Simulation summary

crystal; case; method; remark; result
boron diffusion along the coincidence-site-lattice interface between rhodium (111) and titanium-terminated TiN(111); matched at 16:13 surface cells, rotated by 13.9°, TiN strained by -0.4% and -0.4%; RPBE; "the same calculation in r2SCAN missed its lab check; an idealized interface"; E_segr vs the solute in its ground-state site in bulk Rh (<0 = bound) -0.29 eV
Co at the Σ9 (221)[1-10] symmetric tilt grain boundary in fcc Rh; 1.15 solute atoms per nm²; r2SCAN; this method missed its lab check; E_seg at the most stable site (reference: most stable site in bulk Rh, negative = bound) -0.09 eV
B diffusion along the coincidence interface of Rh(111) with Ta-terminated WC-type TaN(0001); matched at 16:13 surface cells, rotated by 13.9°, TaN strained by 1.5% and 1.5%; RPBE; "the same calculation in r2SCAN missed its lab check; an idealized interface"; E_segr vs the solute in its ground-state site in bulk Rh (<0 = bound) -0.28 eV
boron interfacial diffusion at the coincidence-lattice interface of Rh(111) against Ti(0001); matched at 16:13 surface cells, rotated by 13.9°, Ti strained by 1.6% and 1.6%; PBEsol; "the same calculation in r2SCAN missed its lab check; an idealized interface; metastable, as the host can rebuild around the defect"; E_segr vs the solute in its ground-state site in bulk Rh (<0 = bound) -0.30 eV